Computed values

[DFT (r2SCAN)] Ta2CaN4 (space group Pnma, No. 62): mean atomic volume = 11.9 A^3/atom
[r2SCAN+rVV10] Tl2GeAs2 (space group Ibam, No. 72): ΔE_f = 0.04 eV per atom